We ran LDA on a VAg3(111) slab (Pm-3m, cubic) (t_film = 4.8 Å) and found that its D(E) averaged from about 0.2 eV below to about 0.2 eV above EF is 1.207 states/eV per atom, its DOS spin polarization near EF is 72.79 % and its largest on-site spin moment is 2.959 μB.